{"compound": "gaseous IrCl4", "method": "ωB97M(2)//PBE0-D3(BJ)", "remark": "a ground state's spin is unsure", "energy of the doublet relative to the quartet [kJ/mol]": 13.7}